Computed values

Within r2SCAN+D3(BJ), the (110) surface of ZrRhCuIn (F-43m) (11.3 Å film) is found to have a density of states within about 0.2 eV of the Fermi level of 0.610 states/eV per atom.
A slab model of the (11-20) surface of CMoTi (~8 Å thick, outermost Ti replaced by Al) was studied in optB88-vdW, where its density of states within about 0.2 eV of the Fermi level equals 0.813 states/eV per atom.
the (110) Ba8CuGa2 surface (C2/m) (10.8-Å-thick slab) was studied in DFT-r2SCAN, where its density of states within about 0.2 eV of the Fermi level equals 1.177 states/eV per atom.
Within DFT-r2SCAN, a (10-10) film of VIrGa (about 12 Å thick (on the ordered crystal's own axes), with In for the outermost Ga) is found to have a density of states within about 0.2 eV of the Fermi level of 0.772 states/eV per atom.